AlCdSbSe (R3m), (11-20) facet, film thickness 6.5 Å | r²SCAN | γ_surf 0.50 J/m^2
Hf2Nb2CN2 (Imm2), (010) surface, 11.2 Å film | PET-OMat-S (machine-learned potential) | γ_surf 1.47 J/m^2
InCaF6 (Fm-3m), (001) facet, film thickness 4.3 Å | LDA (remark: doubtful: it includes the strain energy of another functional's geometry) | γ_surf 0.47 J/m^2
CoFe6 (I4/mmm), (101) facet, film thickness 8.3 Å | EAM (force field) | γ_surf 1.81 J/m^2
Ta4HfC5 (I4/m), (110) facet, film thickness 10.0 Å | LDA (remark: doubtful: it includes the strain energy of another functional's geometry) | γ_surf 3.15 J/m^2
PtCa2As2 (C2/m), (110) facet, film thickness 7.9 Å | PET-OMat-S (machine-learned potential) | γ_surf 0.85 J/m^2
PtCo (P4/nmm), (110) facet, film thickness 7.6 Å | MEAM (force field) | γ_surf 2.23 J/m^2
Mo3NbTa2 (P4/mmm), (110) facet, film thickness 4.5 Å | HISS (remark: doubtful: it includes the strain energy of another functional's geometry) | γ_surf 3.17 J/m^2
Au2Pt3 (R-3m), (0001) facet, film thickness 11.6 Å | r²SCAN | γ_surf 1.49 J/m^2
Cu4Hf3Si2 (P-62m), (10-10) facet, film thickness 5.4 Å | MACE-MPA-0 (machine-learned potential) | γ_surf 2.10 J/m^2
SnCu2S3 (Imm2), (010) facet, film thickness 11.4 Å | r²SCAN | γ_surf 0.36 J/m^2
AuCu5 (P-62m), (10-10) surface, 7.8 Å film | r²SCAN | γ_surf 1.64 J/m^2
TlGeI3 (Pnma), (010) surface, 4.3 Å film | r²SCAN | γ_surf 0.10 J/m^2
PdLaP (P63/mmc), (11-20) facet, film thickness 4.2 Å | r²SCAN | γ_surf 1.25 J/m^2
InAgAu (I4mm), (110) facet, film thickness 10.1 Å | HSE06 (remark: doubtful: it includes the strain energy of another functional's geometry) | γ_surf 0.44 J/m^2
MoNb11 (Cmmm), (010) facet, film thickness 13.8 Å | HSE06 (remark: doubtful: it includes the strain energy of another functional's geometry) | γ_surf 2.30 J/m^2
Al3Ni2Ta (P4/mmm), (110) facet, film thickness 8.1 Å | vdW-DF3-opt2 (remark: doubtful: it includes the strain energy of another functional's geometry) | γ_surf 2.05 J/m^2
SnRh5 (Cmmm), (010) facet, film thickness 11.6 Å | N12 (remark: doubtful: it includes the strain energy of another functional's geometry) | γ_surf 2.56 J/m^2
Cs2TeCl4Br2 (I4/mmm), (100) surface, 11.3 Å film | PBEsol+D3(BJ) (remark: doubtful: it includes the strain energy of another functional's geometry) | γ_surf 0.22 J/m^2
IrNiCu2 (P4mm), (110) surface, 7.4 Å film | SevenNet-l3i5 (machine-learned potential) | γ_surf 1.88 J/m^2
Ga2Cu2LaMg (P-3m1), (11-20) facet, film thickness 8.5 Å | LDA (remark: doubtful: it includes the strain energy of another functional's geometry) | γ_surf 1.32 J/m^2
Ga4CuIr2Sr (R-3m), (11-20) facet, film thickness 4.2 Å | PET-OMat-S (machine-learned potential) | γ_surf 0.88 J/m^2
ordered LaP0.8As0.2 (Immm), (010) facet, film thickness 12.0 Å | HSE06 (remark: doubtful: it includes the strain energy of another functional's geometry) | γ_surf 0.63 J/m^2
LaYIrGa (Amm2), (010) surface, 8.3 Å film | r²SCAN+SOC | γ_surf 0.96 J/m^2